Computed values

LDA run on CsF6TiTl (space group P3m1) finished: cell volume per atom = 15.8 Å3/atom
PET-OMAD-S (machine-learned potential) run on STaTe (space group I-4m2) (remark: doubtful) finished: heat of formation = -0.70 eV per atom
PBE run on LaCl3, (0001) film, about 9 Å thick, with Br for the outermost Cl finished: valence band maximum below the vacuum level = 6.82 eV
PBE run on Ga4AlN3P2 (space group Cm), Si substituting for N (next to 3 Al and 1 Ga), 1 in 9 finished: density of states within about 0.4 eV of the Fermi energy = 0.107 states/eV per atom
r²SCAN+D3(BJ) run on Ca2CuO3 (space group Immm), (001) surface, 12.0 Å film (remark: doubtful: it includes the strain energy of another functional's geometry) finished: γ_surf = 1.16 J m-2
r2SCAN run on delta′-dititanium nitride, neutral titanium self-interstitial, supercell size: 30 atoms finished: density of states within about 0.4 eV of the Fermi energy = 0.526 states/eV per atom
PBE run on PtCu6 (space group C2/m), (100) surface, 4.3 Å film finished: γ_surf = 1.38 J m-2
SevenNet-l3i5 (machine-learned potential) run on Ba4Hf2O12SnZr (space group I4/mmm) finished: cell volume per atom = 14.9 Å3/atom
PBE run on NbO6Sr2Zr (space group P4/m) finished: density of states within about 0.4 eV of the Fermi energy = 0.229 states/eV per atom
MACE-MPA-0 (machine-learned potential) run on BrCl2CsPb (space group P4/mmm) finished: Voigt–Reuss–Hill shear modulus = 9.07 GPa, isotropic Young's modulus in the Voigt–Reuss–Hill (VRH) scheme = 23.78 GPa, frequency of the highest optical mode at Γ in the computed cell = 101.2 1/cm, ν (Hill average) = 0.311, longitudinal wave velocity of the polycrystalline aggregate = 2.844 km s⁻¹, aggregate shear-wave velocity VS = 1.489 km s⁻¹
r2SCAN run on (010)-oriented Ge2NiPd surface (space group Pmc21), 12.0 Å thick layer finished: γ_surf = 1.56 J m-2
PBE+D3 run on ordered In0.25Ga0.25Al0.5P0.75As0.25 (space group Pm) (remark: doubtful: it includes the strain energy of another functional's geometry) finished: heat of formation = -0.44 eV per atom
PBEsol run on (010)-oriented Cd3SSeTe surface (space group Cm), 8.7 Å thick layer finished: valence band maximum below the vacuum level = 5.65 eV
r2SCAN run on full-Heusler Fe2MnSi, copper replacing manganese, 1 out of 8 (remark: doubtful: the average over energy may be far from the value at the Fermi level itself, and can even change the other way) finished: density of states within about 0.4 eV of the Fermi energy = 0.729 states/eV per atom
PBE+D3(BJ) run on (11-20)-oriented magnesium silicon nitride surface (space group R3m), 6.2 Å thick layer finished: valence band maximum below the vacuum level = 4.96 eV
PBEsol run on Ge3Si3N8 (space group P-6), Sb substituting for Ge, 1 in 6 (remark: doubtful: it includes the strain energy of another functional's geometry) finished: substitution energy = 4.10 eV
MS2 run on AgCuPdSn (space group Pmn21) finished: density of states within about 0.2 eV of the Fermi energy = 0.357 states/eV per atom
PBE+D3 run on GaSe (space group P-6m2), neutral Ga-on-Se antisite (site 1 of 2), 32-atom cell (remark: doubtful: the moment doesn't fit the electron count, so bands are partly filled on this k-mesh) finished: total magnetic moment per cell = 0.556 μB, maximum local spin moment = 0.239 μB
PBEsol run on rutile VO2 (space group P42/mnm), neutral O vacancy, 24-atom cell finished: average displacement of first-nearest-neighbor atoms away from the defect site = 0.324 Å, largest atomic shift in the host crystal = 0.384 Å
PBEsol run on zinc tin diarsenide (space group R3m), carbon replacing arsenic (next to 1 Sn and 3 Zn), 1 out of 14 finished: density of states within about 0.4 eV of the Fermi energy = 0.163 states/eV per atom
HSE06@PBE run on ordered HfSn0.5Ge0.5O4 (space group Cmmm), neutral oxygen-site vacancy (next to 1 Ge and 2 Hf), supercell size: 24 atoms finished: calculated largest energy gap near the Fermi level = 3.155 eV, calculated energy gap between occupied and unoccupied states = 3.155 eV
vdW-DF2 run on (11-20)-oriented Al3As2Sb surface (space group P3m1), 8.3 Å thick layer finished: valence band maximum below the vacuum level = 5.20 eV
PBE run on Ga2Al3 (space group C2/m), Zn substituting for Ga, 1 in 16 (remark: doubtful) finished: density of states within about 0.4 eV of the Fermi energy = 0.371 states/eV per atom
r2SCAN run on CIn2O (space group P3m1) finished: density of states within about 0.4 eV of the Fermi energy = 0.156 states/eV per atom
PBEsol run on (110)-oriented gallium(III) antimonide surface, 17.3 Å thick layer finished: nearest-neighbor distance averaged over all atoms = 2.639 Å, slab thickness d between the centres of the outermost atoms = 15.68 Å, minimum nearest-neighbour distance = 2.622 Å
r2SCAN run on Ge2LuO7Y (space group C2) finished: mean Ge–neighbor distance (4 nearest neighbors) = 1.754 Å
r2SCAN run on (11-20)-oriented AlAsGaN surface (space group P3m1), 3.6 Å thick layer (remark: doubtful: it includes the strain energy of another functional's geometry) finished: γ_surf = 0.19 J m-2
HSE06 run on (11-20)-oriented CdHg2Se3 surface (space group P3m1), 6.5 Å thick layer finished: electron affinity χ = 4.18 eV
PBE run on TaVTe8 (space group P422) finished: lattice constant a = 6.554 Å, cell length c = 6.897 Å, calculated density = 7.022 g/cm³, nearest-neighbor distance averaged over all atoms = 2.840 Å, mean Te–neighbor distance (5 nearest neighbors) = 3.034 Å
PBEsol run on (100)-oriented Ni3Ta surface (space group Pmmn), 6.4 Å thick layer finished: electron work function = 4.68 eV
PBE run on tetragonal lead(II) titanate finished: calculated bandgap = 1.74 eV
RPBE run on CdO4SnZn (space group Pmc21) (remark: doubtful: it includes the strain energy of another functional's geometry) finished: heat of formation = -1.19 eV per atom